First-principles data

Compound  Space group  Method  Magnetic moment [μB per atom]
orthorhombic SnBr2  Pnnm, no. 58  r²SCAN  0.00